Simulation summary

## amorphous In-Ga-Zn-O (In:Ga:Zn = 1:2:1), O atom (bonded to 3 Ga; 2.45 Å from the defect) at interstitial H (charge +1; as a hydroxyl; nearest metals Ga at 2.5 Å, In at 2.7 Å, Zn at 2.7 Å, In at 2.9 Å and Ga at 2.9 Å)
HSE06 on r2SCAN geometries results
remark: such values missed their lab check; a learned potential made the glass
¹⁷O C_Q: 5.39 MHz